According to r2SCAN+U, CuO8P2V (No. 11) has an integrated intensity of the strongest infrared band of 2530 km/mol per formula unit, a ΣI_IR/V (all modes) of 97.68 km/mol per Å³, a strength of the most intense infrared absorption line normalised to the summed strength of all lines of 19 % and an ω_max(Γ) without LO-TO splitting of 1227 cm-1. According to r2SCAN, from the optical spectrum, CaCu2Ga2 (No. 129) has an intraband plasma energy ħω_p of 5.98 eV. At the DFT (r2SCAN) level, HfN4Sc5 (No. 12) shows a crystallographic density D_x of 5.46 g/cm³, a signed distance to the hull of all other phases (positive above) of 55 meV per atom, a cohesive energy per atom of 6.27 eV/atom and a density of states at the Fermi level of 0.33 per eV per atom. At the r2SCAN+rVV10 level, Ag2CdSnTe4(001) (No. 121) (remark: may be polar) shows a γ_surf of 0.77 J m⁻². At the DFT (r2SCAN) level, Al8Mo3 (No. 12) shows a bulk elastic modulus of 153 GPa. At the hybrid DFT (HSE06) level, BaCaO6Zr2 (No. 107) shows a calculated E_g (direct) of 4.89 eV. At the DFT (r2SCAN) level, Lu2MnCo2 (Immm) shows a modulus of rigidity (G) of 39 GPa and a Young's modulus E of 103 GPa. At the r2SCANh level, tetraindium triselenide (No. 58) shows a net magnetization of 0.00 μ_B/atom. At the phonons alone in r2SCAN, at 300 K level, MoPd3 (No. 166) shows an electron λ_mfp (300 K, r2SCAN, any SOC correction applied) of 5.7 nm and a resistivity due to electron-phonon scattering at 300 K of 15.90 μΩ·cm. According to Boltzmann equation in r2SCAN, with Zr's mass set to 47.9, Zr3SnO8 (P2) (temperature: 300, mass of: Zr, mass: 47.9) has an off-diagonal share of the phonon thermal conductivity at 300 K from r2SCAN Boltzmann transport with one atomic species assigned a different mass of 6.50 %, a four-phonon scattering fraction for heat-carrying modes at 300 K from the Boltzmann transport equation with r2SCAN and an altered atomic mass for one element of 3.0 %, a Λ_50 at 300 K (phonon BTE, r2SCAN, mass of one element changed) of 24.3 nm, a lattice thermal conductivity along the a axis at 300 K from the Boltzmann transport equation in r2SCAN with the atomic mass of one element changed of 9.17 W m⁻¹ K⁻¹, a b-direction κ_ph at 300 K from the Peierls–Boltzmann equation at the r²SCAN level, with one element assigned a different atomic mass of 6.07 W m⁻¹ K⁻¹ and a phonon thermal conductivity in the c direction at 300 K from the BTE with r2SCAN force constants and one element assigned a different mass of 8.52 W m⁻¹ K⁻¹. According to DFT (r2SCAN), GeSb7Zr4(210) (No. 6) has a γ_surf of 0.93 J m⁻². According to r2SCAN+rVV10, Cs4O7V2 (No. 12) has an absolute ratio of negative- to positive-Grüneisen mode contributions to thermal expansion at 300 K, calculated with r²SCAN of 0.00 %. According to DFT (r2SCAN), Mg2Pd5Sn (No. 55) has a crystallographic density D_x of 9.19 g/cm³, a signed distance to the hull of all other phases (positive above) of -61 meV per atom, a cohesive energy per atom of 4.07 eV/atom and a density of states at the Fermi level of 0.20 per eV per atom. According to Boltzmann equation in the hybrid HSE06, HoTe2Tl (No. 166) has a fractional contribution of the wave-like channel to κ_ph at T = 300 K (BTE, HSE06 force constants) of 8.42 %, a max-to-min anisotropy ratio of the phonon thermal conductivity at 300 K from HSE06 BTE calculations of 1.44, a lattice thermal conductivity along the least conductive direction at 300 K (BTE, HSE06) of 0.63 W m⁻¹ K⁻¹, an average fractional linewidth Γ/ω at T = 300 K from the HSE06 phonon BTE of 3.68 % and an average lattice thermal conductivity at 300 K (HSE06) of 0.811 W m⁻¹ K⁻¹. At the DFT (r2SCAN) level, AuHfPt (No. 129) shows a crystallographic density D_x of 17.77 g/cm³, a signed distance to the hull of all other phases (positive above) of -40 meV per atom, a cohesive energy per atom of 6.13 eV/atom and a density of states at the Fermi level of 0.29 per eV per atom. According to DFT (r2SCAN), CCoEr (No. 131) has an average C_abs/V of a small sphere in water (λ = 400–700 nm) of 17.4 μm² per μm³.